DFT results

Compound & Space group & Theory & Result \\
\hline
Nb$_5$V$_2$Mo$_5$ & C2/m, #12 & DFT (r2SCAN) & electron occupation of the 4d subshell per niobium atom 4.2; DOS-weighted average of E − E$_F$ over occupied Nb 4d states -2.05 eV; electron occupation of the 3d subshell per vanadium atom 3.8; DOS-weighted average of E − E$_F$ over occupied V 3d states -1.37 eV; electron occupation of the 4d subshell per molybdenum atom 5.3; DOS-weighted average of E − E$_F$ over occupied Mo 4d states -2.08 eV \\
SrAgGa & C2/m, #12 & DFT (r2SCAN) & hyperbolic bandwidth 0.00 eV; average interband ε₂ between 800 and 2500 nm 30 \\
Zr$_3$SnO & Cmcm, #63 & DFT (r2SCAN) & ρλ product along the least favorable axis 27.9 ×10⁻¹⁶ Ω m² \\
K$_3$Sc$_3$HfS$_8$ & R$\bar{3}$m, #166 & DFT (r2SCAN) & effective mass of electrons in the (001) plane 0.65 m_e; effective electron mass in the c direction 1.5 m_e \\
CuNi5S8 & F-43m & DFT (r2SCAN) & average Bader volume of Cu 12.9 Å^3; average Bader volume of Ni 9.9 Å^3; average Bader volume of S 18.9 Å^3 \\
Ca$_2$AlSi$_2$ & P4/mbm, #127 & DFT (r2SCAN) & ε$_2$^inter(0.5 eV) 24; ε$_2$^inter(0.75 eV) 16; ε$_2$^inter(1 eV) 18; ε$_2$^inter(1.25 eV) 22; ε$_2$^inter(1.5 eV) 18; ε$_2$^inter(2 eV) 12 \\
TaV$_2$Ga & P4/mmm, #123 & DFT (r2SCAN) & Ta 5d partial density of states at the Fermi level per eV per Ta atom 0.38; V 3d partial density of states at the Fermi level per eV per V atom 0.32; Ga 4s partial density of states at the Fermi level per eV per Ga atom 0.001; Ga 4p partial density of states at the Fermi level per eV per Ga atom 0.030 \\
Cd2FeGeO4 & P1 & r2SCAN+U shifted to the HSE06 gap & refractive index at 589 nm for light polarized at 41° to b 2.88; index of refraction at 589 nm for light polarized 29° from the c-axis 3.01; RI at 589 nm (vibration direction 16° from a) 3.76 \\